When ordered Mg0.25Cd0.25Zn0.5O (space group #6) is calculated with r2SCAN+D3(BJ), the directional harmonic mean hole mass ⟨1/m_h*⟩⁻¹ is 0.724 m_e.
We ran PBE+D3(BJ) on AlAsS2Se2 (space group #81) (remark: doubtful: the differences between the cells may be largely numerical noise or rounding) and found that its directional harmonic mean hole mass ⟨1/m_h*⟩⁻¹ is 0.663 m_e.
When AsNbS4 (space group #82) is calculated with r2SCAN+D3(BJ), the directional harmonic mean hole mass ⟨1/m_h*⟩⁻¹ is 0.449 m_e.
When NaCuH2S2 (space group #49) (+1% (010) biaxial strain) is calculated with r2SCAN (remark: doubtful), the directional harmonic mean hole mass ⟨1/m_h*⟩⁻¹ is 1.744 m_e.
We ran rev-vdW-DF2 on CaSn3O4 (space group #8) (at 2 gigapascals) (remark: doubtful) and found that its directional harmonic mean hole mass ⟨1/m_h*⟩⁻¹ is 1.109 m_e.
When BaSr2Ti2SnO9 (space group #156) is calculated with rSCAN, the directional harmonic mean hole mass ⟨1/m_h*⟩⁻¹ is 1.167 m_e.
We ran PBEsol on AgLiS (space group #62) and found that its directional harmonic mean hole mass ⟨1/m_h*⟩⁻¹ is 1.188 m_e.
When Sn2S3Se (space group Pmc21) (+2.4% uniaxial strain along [010]) is calculated with LDA (remark: doubtful), the directional harmonic mean hole mass ⟨1/m_h*⟩⁻¹ is 0.561 m_e.
When ZnSnO2 (space group #99) (at 2 gigapascals) is calculated with PBE+D3(BJ) (remark: doubtful), the directional harmonic mean hole mass ⟨1/m_h*⟩⁻¹ is 0.600 m_e.
When HfTiO4 (space group Pc) (+0.75% uniaxial strain along [001]) is calculated with r2SCAN, the directional harmonic mean hole mass ⟨1/m_h*⟩⁻¹ is 1.214 m_e, the E(ε) − E(0) is 0.560 meV atom⁻¹ and the uniaxial stress σ (positive in tension) is 2.477 GPa.
We ran SCAN on Ca3Zr2O7 (space group I4/mmm) and found that its directional harmonic mean hole mass ⟨1/m_h*⟩⁻¹ is 1.401 m_e.
When Cd5ZnSSe5 (space group #8) (under uniaxial strain of +2.4% in the [010] direction, other dimensions fixed) is calculated with r2SCAN, the directional harmonic mean hole mass ⟨1/m_h*⟩⁻¹ is 0.284 m_e, the E(ε) − E(0) is 3.418 meV atom⁻¹ and the uniaxial stress σ (positive in tension) is 1.891 GPa.
When a nanosheet of SnScSbTe4 is calculated with LDA, the directional harmonic mean hole mass ⟨1/m_h*⟩⁻¹ is 0.146 m_e.
When Zn2BiNbN4 (space group #6) is calculated with PBE, the directional harmonic mean hole mass ⟨1/m_h*⟩⁻¹ is 0.661 m_e.
We ran PBEsol+D3 on Cs2Ge2Cl3Br3 (space group P-4m2) and found that its directional harmonic mean hole mass ⟨1/m_h*⟩⁻¹ is 0.040 m_e.
When ordered Cd0.5Zn0.5In2O4 (space group #216) (-0.75% uniaxial strain parallel to [001]) is calculated with PBE (remark: doubtful), the directional harmonic mean hole mass ⟨1/m_h*⟩⁻¹ is 2.905 m_e.